DFT results

* Pt2TlS3 [P-3m1]: r2SCAN meta-GGA volumetric mass density 8.56 g/cm3, energy above the lowest-energy combination of other phases -38 meV atom⁻¹, cohesive energy Ec 4.27 eV/atom
* In2MgS4 [Fd-3m]: HSE06 hybrid DFT calculated minimum direct band gap 2.75 eV